Computed values

Q: What does r²SCAN+rVV10 give for Nb adatom on free-standing 1H-phase MoS$_{2}$ monolayer with three missing S columns about a single ring (adsorption site, 75-atom periodic sheet)?
A: The HOMO energy relative to the vacuum level on the atom's side is -5.47 eV and the E$_{LUMO}$ vs. vacuum level on the side with the atom is -5.02 eV.

Q: What does HSE06+rVV10 on r²SCAN+rVV10 geometries give for one Y atom on free-standing monolayer 1H-MoSe2 with a vacancy of one Mo and all its six Se neighbours (where it lands, in a periodic sheet of 74 atoms)?
A: The HOMO energy relative to the vacuum level on the atom's side is -5.67 eV and the E$_{LUMO}$ vs. vacuum level on the side with the atom is -5.14 eV.

Task: estimate the HSE06+rVV10 on r²SCAN+rVV10 geometries result for one Ca atom on free-standing monolayer 1H-WS2 with a vacancy of one W and all its six S neighbours (where it lands, in a periodic sheet of 74 atoms).
Answer: HOMO energy relative to the vacuum level on the atom's side -5.61 eV and E$_{LUMO}$ vs. vacuum level on the side with the atom -4.95 eV

Task: estimate the HSE06+rVV10 on r²SCAN+rVV10 geometries result for one strontium atom on an unsupported GaS monolayer with one sulfur vacancy on the upper side (relaxed adsorption geometry, approach from above, periodic sheet of 63 atoms).
Answer: HOMO energy relative to the vacuum level on the atom's side -4.46 eV and E$_{LUMO}$ vs. vacuum level on the side with the atom -2.71 eV

Q: What does r²SCAN+rVV10 give for single Cs atom on freestanding monolayer 1H-MoTe$_{2}$ with a V_Mo defect (adsorption site, 62-atom periodic sheet)?
A: The HOMO energy relative to the vacuum level on the atom's side is -3.72 eV and the E$_{LUMO}$ vs. vacuum level on the side with the atom is -3.17 eV.

Task: estimate the r²SCAN+rVV10 result for single Sc atom on S-deficient freestanding monolayer 1T-PtS$_{2}$, one S atom removed from the top surface (relaxed adsorption geometry, approach from above, periodic sheet of 47 atoms).
Answer: HOMO energy relative to the vacuum level on the atom's side -5.61 eV and E$_{LUMO}$ vs. vacuum level on the side with the atom -5.53 eV

Task: estimate the HSE06+rVV10 on r²SCAN+rVV10 geometries result for single Re atom on free-standing ML 1H-WSe$_{2}$ with an in-plane Se divacancy, both vacancies in the top face at adjacent sites (relaxed adsorption geometry, approach from above, periodic sheet of 79 atoms).
Answer: HOMO energy relative to the vacuum level on the atom's side -5.21 eV and E$_{LUMO}$ vs. vacuum level on the side with the atom -4.04 eV

Q: What does HSE06+rVV10 on r²SCAN+rVV10 geometries give for one Ca atom on free-standing monolayer 1H-MoS$_{2}$ with O substituting both S atoms of one column (adsorption site, 81-atom periodic sheet) (remark: the spin state depends on the k-mesh)?
A: The HOMO energy relative to the vacuum level on the atom's side is -3.74 eV and the E$_{LUMO}$ vs. vacuum level on the side with the atom is -3.29 eV.

Task: estimate the r²SCAN+rVV10 result for one gallium atom on an unsupported InSe monolayer with one selenium vacancy on the upper side (relaxed adsorption geometry, approach from above, periodic sheet of 63 atoms).
Answer: HOMO energy relative to the vacuum level on the atom's side -4.81 eV and E$_{LUMO}$ vs. vacuum level on the side with the atom -4.34 eV

Task: estimate the HSE06+rVV10 on r²SCAN+rVV10 geometries result for Mg adatom on free-standing 1L 1H-MoSe$_{2}$ with a V_Mo + 3V_Se defect complex of adjacent sites, cut from the upper face (relaxed adsorption geometry, approach from above, periodic sheet of 77 atoms).
Answer: HOMO energy relative to the vacuum level on the atom's side -5.63 eV and E$_{LUMO}$ vs. vacuum level on the side with the atom -4.66 eV

Q: What does r²SCAN+rVV10 give for single Zr atom on suspended h-BN monolayer containing one Stone-Wales (5-7-7-5) defect (relaxed adsorption geometry, approach from above, periodic sheet of 72 atoms) (remark: the atom heals the defect)?
A: The HOMO energy relative to the vacuum level on the atom's side is -3.49 eV and the E$_{LUMO}$ vs. vacuum level on the side with the atom is -2.54 eV.

Task: estimate the r²SCAN+rVV10 result for Sc adatom on free-standing 1L 1H-MoSe$_{2}$ with a V_Mo + 3V_Se defect complex of adjacent sites, cut from the upper face (relaxed adsorption geometry, approach from above, periodic sheet of 77 atoms).
Answer: HOMO energy relative to the vacuum level on the atom's side -5.30 eV and E$_{LUMO}$ vs. vacuum level on the side with the atom -4.91 eV

Task: estimate the HSE06+rVV10 on r²SCAN+rVV10 geometries result for one Cd atom on free-standing pristine monolayer 1T-PtS2 (where it lands, in a periodic sheet of 48 atoms).
Answer: HOMO energy relative to the vacuum level on the atom's side -5.56 eV and E$_{LUMO}$ vs. vacuum level on the side with the atom -4.05 eV